Relaxed structures from a DFT study of the step O-H* + SiH3(NiPr2) → O-SiH3* + HNiPr2 on amorphous InGaZnO4 with 6.9 OH per nm²

They can include metastable forms, forms that only their symmetry keeps from distorting, and reference structures, such as a clean host or a free molecule. Many lattices were held, and may come from another functional. Learned potentials proposed many of the starting structures, and made any amorphous part.

A slab (12 Ga, 16 H, 12 In, 55 O, 1 Si and 12 Zn atoms), relaxed in r2SCAN+rVV10 with the first 49 atoms held:
108
Lattice="10.829 0 0 0.3179 10.7511 0 0 0 23" pbc="T T F"
H 6.159 1.301 4.788
H 9.985 6.903 4.75
O 6.706 1.677 5.482
H 1.831 8.44 5.487
O 10.09 6.826 5.7
O 8.868 9.608 5.8
H 6.772 5.285 5.884
O 2.513 8.651 6.131
H 3.297 10.146 6.311
O 6.423 4.947 6.713
Zn 3.717 7.121 6.652
Zn 6.086 3.032 6.78
O 2.601 5.678 6.766
Zn 0.766 6.134 6.838
Ga 9.493 8.29 6.821
In 7.698 0.346 6.874
O 3.888 10.652 6.912
O 5.386 7.717 7.192
O 0.259 7.92 7.801
O 4.489 2.702 7.864
Ga 4.83 9.322 7.923
O 7.258 2.042 8.019
O 1.716 3.176 7.993
Zn 1.709 9.127 7.986
H 9.552 5.044 8.146
O 6.345 10.305 8.126
In 2.622 1.39 8.152
O 10.501 5.272 8.197
O 8.415 7.617 8.2
In 3.377 4.463 8.328
In 6.727 6.307 8.395
O 9.246 10.389 8.537
O 0.994 0.127 8.631
O 3.435 8.629 8.993
In 5.629 1.426 9.35
O 4.987 5.459 9.332
Ga 10.218 0.599 9.431
O 8.09 4.944 9.369
O 9.913 2.411 9.484
Zn 8.079 2.971 9.499
In 7.68 9.351 9.533
In 0.573 3.853 9.64
In 10.23 7.105 9.588
O 3.678 0.929 9.87
O 2.184 5.177 9.933
Zn 4.381 7.154 10.131
O 6.287 7.765 10.135
O 6.467 2.804 10.714
Zn 2.419 8.977 10.718
O 0.559 8.513 10.636
O 6.591 0.078 10.726
O 1.543 2.363 10.875
Zn 5.66 4.564 11.045
O 10.402 5.535 10.97
Ga 8.675 4.975 11.199
O 8.766 8.313 11.226
O 9.961 0.351 11.284
Ga 2.896 1.189 11.623
O 3.301 7.319 11.655
Ga 7.101 7.542 11.825
Ga 10.282 9.344 11.86
O 8.9 3.285 11.961
In 2.302 5.434 12.038
O 7.174 5.711 11.98
O 3.042 10.105 12.082
In 10.76 2.184 12.209
In 6.558 1.28 12.349
O 4.258 4.607 12.418
O 4.461 1.65 12.63
O 6.009 8.483 12.943
Zn 4.095 8.606 12.916
O 1.635 1.339 13.224
O 0.978 4.083 13.288
Ga 4.722 3.24 13.533
O 1.327 6.628 13.593
O 10.802 9.615 13.619
O 7.469 0.054 13.794
O 6.603 2.961 13.795
Ga 8.411 3.378 13.779
Zn 1.912 10.3 13.977
H 1.874 7.295 14.064
O 9.761 2.144 14.235
O 9.132 4.992 14.252
Ga 6.945 9.258 14.346
Zn 9.253 0.327 14.494
Ga 0.226 5.383 14.511
O 8.29 8.002 14.491
O 2.938 8.702 14.518
In 1.486 2.568 14.87
O 3.616 3.133 15.043
H 5.031 6.478 15.138
Zn 10.248 8.463 15.087
Ga 8.497 6.374 15.326
H 3.505 8.843 15.291
H 3.807 3.799 15.72
O 5.713 9.428 15.676
O 1.418 0.684 15.796
O 10.31 6.687 15.751
O 0.961 4.301 15.954
H 5.68 10.321 16.034
O 10.008 10.122 16.16
H 0.631 0.427 16.301
O 7.185 5.839 16.426
Si 5.581 6.062 16.462
H 0.493 4.365 16.791
H 4.931 4.754 16.799
H 9.354 10.077 16.864
H 5.155 7.024 17.503

A slab (12 Ga, 16 H, 12 In, 55 O, 1 Si and 12 Zn atoms), relaxed in rev-vdW-DF2 with the first 49 atoms held:
108
Lattice="10.829 0 0 0.3179 10.7511 0 0 0 23" pbc="T T F"
H 6.159 1.301 4.788
H 9.985 6.903 4.75
O 6.706 1.677 5.482
H 1.831 8.44 5.487
O 10.09 6.826 5.7
O 8.868 9.608 5.8
H 6.772 5.285 5.884
O 2.513 8.651 6.131
H 3.297 10.146 6.311
O 6.423 4.947 6.713
Zn 3.717 7.121 6.652
Zn 6.086 3.032 6.78
O 2.601 5.678 6.766
Zn 0.766 6.134 6.838
Ga 9.493 8.29 6.821
In 7.698 0.346 6.874
O 3.888 10.652 6.912
O 5.386 7.717 7.192
O 0.259 7.92 7.801
O 4.489 2.702 7.864
Ga 4.83 9.322 7.923
O 7.258 2.042 8.019
O 1.716 3.176 7.993
Zn 1.709 9.127 7.986
H 9.552 5.044 8.146
O 6.345 10.305 8.126
In 2.622 1.39 8.152
O 10.501 5.272 8.197
O 8.415 7.617 8.2
In 3.377 4.463 8.328
In 6.727 6.307 8.395
O 9.246 10.389 8.537
O 0.994 0.127 8.631
O 3.435 8.629 8.993
In 5.629 1.426 9.35
O 4.987 5.459 9.332
Ga 10.218 0.599 9.431
O 8.09 4.944 9.369
O 9.913 2.411 9.484
Zn 8.079 2.971 9.499
In 7.68 9.351 9.533
In 0.573 3.853 9.64
In 10.23 7.105 9.588
O 3.678 0.929 9.87
O 2.184 5.177 9.933
Zn 4.381 7.154 10.131
O 6.287 7.765 10.135
O 6.467 2.804 10.714
Zn 2.419 8.977 10.718
O 0.55 8.515 10.662
O 6.56 0.059 10.753
O 1.546 2.375 10.925
O 10.415 5.534 10.991
Zn 5.639 4.563 11.075
Ga 8.676 4.974 11.218
O 9.949 0.353 11.305
O 8.757 8.308 11.264
Ga 2.91 1.19 11.654
O 3.299 7.31 11.667
Ga 7.082 7.541 11.849
Ga 10.282 9.344 11.915
O 8.9 3.289 12.016
O 7.162 5.7 12.008
In 2.275 5.429 12.071
O 3.04 10.099 12.101
In 10.764 2.178 12.273
In 6.575 1.273 12.382
O 4.254 4.618 12.473
O 4.47 1.645 12.68
Zn 4.087 8.596 12.95
O 6.009 8.434 13.031
O 1.642 1.329 13.296
O 0.978 4.086 13.367
Ga 4.726 3.243 13.593
O 1.306 6.658 13.641
O 10.77 9.616 13.697
Ga 8.413 3.413 13.848
O 7.43 0.033 13.875
O 6.609 2.95 13.855
H 1.89 7.297 14.133
Zn 1.902 10.287 14.054
O 9.754 2.155 14.312
O 9.12 5.039 14.343
Ga 6.88 9.253 14.471
Zn 9.198 0.347 14.601
Ga 0.232 5.403 14.6
O 2.942 8.682 14.573
O 8.239 8.039 14.787
In 1.512 2.563 14.963
O 3.662 3.106 15.142
Zn 10.237 8.483 15.213
H 3.555 8.86 15.32
H 5.05 6.404 15.37
Ga 8.493 6.363 15.525
O 5.557 9.486 15.724
H 3.866 3.764 15.837
O 1.466 0.673 15.906
O 10.331 6.696 15.887
H 5.494 10.414 16.012
O 1.008 4.32 16.051
O 10.061 10.182 16.274
H 0.643 0.422 16.381
O 7.224 5.706 16.629
Si 5.609 5.978 16.697
H 0.516 4.359 16.89
H 9.412 10.132 16.996
H 4.932 4.678 17.056
H 5.235 6.972 17.744

A slab (12 Ga, 16 H, 12 In, 55 O, 1 Si and 12 Zn atoms), relaxed in PBEsol with the first 49 atoms held:
108
Lattice="10.829 0 0 0.3179 10.7511 0 0 0 23" pbc="T T F"
H 6.159 1.301 4.788
H 9.985 6.903 4.75
O 6.706 1.677 5.482
H 1.831 8.44 5.487
O 10.09 6.826 5.7
O 8.868 9.608 5.8
H 6.772 5.285 5.884
O 2.513 8.651 6.131
H 3.297 10.146 6.311
O 6.423 4.947 6.713
Zn 3.717 7.121 6.652
Zn 6.086 3.032 6.78
O 2.601 5.678 6.766
Zn 0.766 6.134 6.838
Ga 9.493 8.29 6.821
In 7.698 0.346 6.874
O 3.888 10.652 6.912
O 5.386 7.717 7.192
O 0.259 7.92 7.801
O 4.489 2.702 7.864
Ga 4.83 9.322 7.923
O 7.258 2.042 8.019
O 1.716 3.176 7.993
Zn 1.709 9.127 7.986
H 9.552 5.044 8.146
O 6.345 10.305 8.126
In 2.622 1.39 8.152
O 10.501 5.272 8.197
O 8.415 7.617 8.2
In 3.377 4.463 8.328
In 6.727 6.307 8.395
O 9.246 10.389 8.537
O 0.994 0.127 8.631
O 3.435 8.629 8.993
In 5.629 1.426 9.35
O 4.987 5.459 9.332
Ga 10.218 0.599 9.431
O 8.09 4.944 9.369
O 9.913 2.411 9.484
Zn 8.079 2.971 9.499
In 7.68 9.351 9.533
In 0.573 3.853 9.64
In 10.23 7.105 9.588
O 3.678 0.929 9.87
O 2.184 5.177 9.933
Zn 4.381 7.154 10.131
O 6.287 7.765 10.135
O 6.467 2.804 10.714
Zn 2.419 8.977 10.718
O 0.558 8.513 10.64
O 6.573 0.07 10.735
O 1.536 2.358 10.892
Zn 5.672 4.571 11.049
O 10.411 5.539 10.969
Ga 8.684 4.977 11.191
O 8.76 8.311 11.239
O 9.955 0.348 11.286
Ga 2.901 1.185 11.629
O 3.3 7.315 11.649
Ga 7.091 7.534 11.823
Ga 10.286 9.344 11.866
O 8.913 3.302 11.97
In 2.314 5.42 12.05
O 7.183 5.705 11.984
O 3.052 10.097 12.081
In 10.762 2.175 12.238
In 6.558 1.257 12.37
O 4.282 4.619 12.432
O 4.464 1.645 12.642
Zn 4.097 8.6 12.911
O 6.009 8.413 12.995
O 1.644 1.317 13.238
O 0.985 4.065 13.317
Ga 4.741 3.238 13.53
O 1.389 6.59 13.641
O 10.777 9.596 13.636
O 6.615 2.936 13.803
Ga 8.416 3.39 13.784
O 7.404 0.01 13.856
Zn 1.898 10.282 14.001
H 1.94 7.285 14.106
O 9.725 2.111 14.224
O 9.135 4.985 14.333
Ga 6.883 9.214 14.428
Zn 9.196 0.307 14.504
O 2.935 8.678 14.507
Ga 0.254 5.372 14.553
O 8.248 8.017 14.73
In 1.551 2.555 14.89
O 3.673 3.121 15.068
Zn 10.233 8.47 15.135
H 3.558 8.846 15.251
H 5.112 6.558 15.413
Ga 8.525 6.346 15.458
O 5.552 9.419 15.662
O 1.444 0.669 15.817
H 3.889 3.788 15.755
O 10.352 6.69 15.79
O 1.001 4.276 15.991
H 5.502 10.336 15.981
H 0.588 0.413 16.237
O 10.098 10.17 16.171
O 7.286 5.738 16.607
Si 5.672 5.975 16.68
H 0.479 4.274 16.812
H 4.995 4.631 16.868
H 9.473 10.141 16.915
H 5.274 6.817 17.85
